PBE gives tetragonal NbTi2N3 (space group I4/mmm, no. 139) (+2.4% biaxial strain in the (001) plane) a DOS near EF (about ±0.2 eV) of 0.458 states/eV per atom.
PBE predicts that orthorhombic dinickel germanide (space group Pnma, no. 62) has a length of lattice vector a of 5.151 angstrom, a b-axis lattice constant of 3.836 angstrom, a unit-cell parameter c of 7.287 angstrom, a theoretical density of 8.765 g/cm3 and a ⟨dNN⟩ of 2.393 angstrom.
PBEsol gives NbNiCu2 (space group F-43m) a heat of formation of 0.01 eV atom⁻¹.
MACE-MPA-0 (machine-learned potential) predicts that rhombohedral Ni3IrSi8 (space group R-3m, no. 166) has a heat of formation of -0.38 eV atom⁻¹.